PET-OMat-S (machine-learned potential) predicts that a neutral In vacancy in Y10In3Sn3 in P-62m (32-atom cell, from the pure elements) has an energy of formation of 2.34 eV. r2SCAN gives neutral Nb on the Hf site (site 2 of 2) in Hf2ZrNbN4 in Pmm2, No. 25 (vs. pure elements, 32 atoms/cell) (remark: doubtful) an energy of formation of 1.39 eV. HSE06+D3(BJ) predicts that the neutral O interstitial in Zr2SnPtSe8 in P3m1, No. 156 (vs. pure elements, 36 atoms/cell) (remark: doubtful: it includes the strain energy of another functional's geometry) has an energy of formation of -1.67 eV. PBEsol predicts that the neutral H interstitial in monoclinic Ba2CoSi2O7 (vs. pure elements, 24 atoms/cell) has an energy of formation of 1.10 eV. optPBE-vdW gives the neutral H interstitial in Sc2IrPt in Cmmm, No. 65 (vs. pure elements, 32 atoms/cell) (remark: doubtful: it includes the strain energy of another functional's geometry) an energy of formation of 0.23 eV. HSE06 predicts that neutral Pd on the Sn site in PdSn2 in Fm-3m, No. 225 (24-site supercell, μ_Sn at the Sn-rich limit) (remark: doubtful: it includes the strain energy of another functional's geometry) has an energy of formation of 1.25 eV. OFR2 gives a neutral S vacancy (2-fold site) in bismuth sulfide in P-1, No. 2 (30-site supercell, μ_Bi at the Bi-rich limit) (remark: doubtful: it includes the strain energy of another functional's geometry) an energy of formation of 0.99 eV. HSE06 gives neutral Ca on the Sn site in Ca2ZnSn in P4/mmm, No. 123 (vs. pure elements, 32 atoms/cell) (remark: doubtful: it includes the strain energy of another functional's geometry) an energy of formation of 1.75 eV. WC gives neutral Mg on the Al site (site 3 of 6) in MgAl10O16 in R3m, No. 160 (vs. pure elements, 27 atoms/cell) (remark: doubtful: it includes the strain energy of another functional's geometry) an energy of formation of 2.80 eV. HSE06 predicts that a neutral F vacancy in CsHgAlF6 in P312, No. 149 (vs. pure elements, 27 atoms/cell) has an energy of formation of 3.80 eV. HSE06 gives a neutral Sn vacancy (site 1 of 3) in Pb5Sn3SeTe7 in Cm (48-atom cell, from the pure elements) (remark: doubtful: it includes the strain energy of another functional's geometry) an energy of formation of 1.26 eV. mBEEF gives a neutral Hf vacancy in Hf2Fe3Sn in P6_3/mmc, No. 194 (vs. pure elements, 36 atoms/cell) (remark: doubtful: it includes the strain energy of another functional's geometry) an energy of formation of 3.20 eV.